Formula; Space group; Functional; Theoretical E_g^dir [eV]
Ga3Al2P5; R3m; HSE06; 2.757